First-principles data

* Cl at the Σ5 [001] symmetric tilt grain boundary with (210) boundary plane in fcc Rh, areal solute density 1.24 atoms/nm²: DFT-r2SCAN (remark: this method missed its lab check) segregation energy from its most stable site in bulk Rh (negative if bound) (most stable site) -1.57 eV